Calculated properties

PET-OMat-S+D3(BJ) (machine-learned potential) gives Zr2TiPd2Ni2As4 (space group Pm) a K<sub>0</sub> of 142 GPa.